We ran r2SCAN+rVV10 on the reaction Si-H* + SiH2(NEt2)2 → Si-SiH2(NEt2)* + HNEt2 (ligand exchange on a hydrogen-ended surface) on Si(111) with each surface Si atom capped by one hydrogen atom (1.15 nm² cell) and found that its length of the new Si-Si bond in the product is 2.36 Å. When the reaction Al(N(CH3)2)(iPr-amd)* → Al(N(CH3)2)* + iPr-amd* on Al-terminated θ-CuAl2(001) (iPr-amd: N,N'-diisopropylacetamidinate) is calculated with r2SCAN+rVV10//rev-vdW-DF2 (remark: this method puts whole depositions too far uphill), the ΔrE for separately adsorbed species is 0.26 eV. We ran ωB97M-V//ωB97X-D3(BJ) on the gas-phase dissociative ionization e⁻ + Ge(O)Me2 → GeMe2⁺ + O + 2 e⁻ (remark: not checked against measurements) and found that its 0 K thermochemical limit for the reaction is 12.50 eV. When CH₃C(C)C(C)CH₂(a) → CH₃C(C)C(C)CH(a) + H(a) on the Ru(101̄1) facet is calculated with optB88-vdW//rev-vdW-DF2 (remark: not checked against measurements), the ΔrE for separately adsorbed species is 0.14 eV. We ran rev-vdW-DF2 on r2SCAN+rVV10 geometries on the reaction Si-O + HF → Si-F + H-O of one molecule with one Si-O bond in amorphous organosilicate dielectric (SiCOH) averaging 0.67 methyl groups per silicon atom (simulated as Si₂₇C₁₈O₄₅H₅₄) (at one 1.63 Å bond picked as typical, with the attacked Si bonded to 3 O and 1 C, and the leaving O to 2 Si at an angle of 145° to the bond) (remark: barely checked against measurements; the glass is a bond-switching model; probably about 0.2 eV too low, to judge by coupled cluster on molecules) and found that its ETS (vs. free gas + empty glass) is 0.90 eV and its reaction barrier measured from the molecule's most stable state beside the bond is 1.24 eV. We ran r2SCAN+rVV10 on zinc and titanium co-doped zinc blende AlN, 12.5 at.% Zn and 12.5 at.% Ti on the cation sublattice (stress-free, one quasi-random Al36Zn6Ti6N48 cell) and found that its ECN of N is 3.9 and its average bond length lav of N is 1.906 Å. We ran HISS on tungsten substituting for gallium near the interface of amorphous HfO₂ on amorphous InGa₃Zn₂O₈ (1.5 Å into the amorphous InGa3Zn2O8 from interface 1) (remark: one site in one model; one charge is only metastable; the glass itself may hold the carrier; the same calculation in HSE06 missed its lab check) and found that its Fermi level above the amorphous InGa₃Zn₂O₈ VBM at which charge states +1 and 0 have equal formation energy is 4.18 eV. We ran ωB97X-D3(BJ) on gaseous SnO(OH)2⁻ (doublet, anion of: dihydroxooxotin) and found that its lowest spin population of any hydroxido ligand from Hirshfeld analysis is 0.05 and its maximum spin population on an individual hydroxide ligand from Hirshfeld analysis is 0.08. We ran PBE0-D3(BJ)//ωB97X-D3(BJ) on the gas-phase reaction e + GaCl₂(OCH₂CF₃) → GaCl(OCH₂CF₃) + Cl⁺ + 2e (remark: not checked against measurements) and found that its 0 K thermochemical limit for the reaction is 17.11 eV. When a surface Ti atom (bonded to 8 Si, and to O of the adsorbate; 0.1 Å above the adsorbate-free surface's top heavy atom) beside intact adsorbed O2 on clean C54-TiSi₂(001) slab (coverage 0.64 per nm²) is calculated with PBEsol ΔSCF on r2SCAN+rVV10 geometries (remark: its lab check passed, but had no case like this; the thin slab distorts; the surface is metastable, as it has a lower form; at best metastable, as a reacted form is lower), the XPS chemical shift of Ti 2p3/2 from the substrate component is 0.77 eV. We ran LAK on r2SCAN geometries on an O atom (bonded to 2 Ga and 1 Zn; 3.00 Å from the defect) at interstitial H (charge +1; as a hydroxyl; nearest metals Ga at 2.4 Å, In at 2.6 Å, Zn at 2.8 Å, Ga at 3.2 Å and Zn at 3.3 Å) in underdense amorphous InGaZnO₄ of density 4.75 g/cm³ (remark: such values missed their lab check; a learned potential made the glass; the sign means little, as η is near 1) and found that its ¹⁷O QCC (C_Q) is -4.58 MHz. We ran r2SCAN+rVV10 on the Ir_3 cluster on α-cristobalite SiO₂(101) (4.9 NH₂/nm²) (lowest form found, unreacted with the surface) (remark: this method missed its lab check; may include a change of the surface itself; the surface is metastable, as it has a lower form) and found that its average adatom–adatom binding energy per atom of the cluster, isolated-adatom reference (positive = attractive) is 0.90 eV, its formation energy per atom relative to the bulk metal is 3.64 eV and its cohesive energy per atom of the adsorbed cluster, including its bonding to the surface, vs. free atoms (positive = bound) is 3.94 eV.